Simulation summary

Calculations on In3Se4 (R-3m) with r2SCAN+rVV10 yield an interband part of Im ε(ω) at a photon energy of 3 eV of 7.7 and an interband part of Im ε(ω) at a photon energy of 5 eV of 9.4.

With r2SCAN+rVV10, we obtain for Sr3YTe4 (Cmmm) an interband part of Im ε(ω) at a photon energy of 0.5 eV of 0.21, an interband part of Im ε(ω) at a photon energy of 0.75 eV of 0.50, an interband part of Im ε(ω) at a photon energy of 1 eV of 1.6, an interband part of Im ε(ω) at a photon energy of 1.25 eV of 0.86, an interband part of Im ε(ω) at a photon energy of 1.5 eV of 0.76 and an interband part of Im ε(ω) at a photon energy of 2 eV of 0.60.

Calculations on Nb2VMo3 (P4/mmm) with DFT (r2SCAN) yield an interband part of Im ε(ω) at a photon energy of 3 eV of 20 and an interband part of Im ε(ω) at a photon energy of 5 eV of 18.

With r2SCAN+rVV10, we obtain for SrAu2Bi (Fm-3m) an interband part of Im ε(ω) at a photon energy of 3 eV of 7.5 and an interband part of Im ε(ω) at a photon energy of 5 eV of 6.7.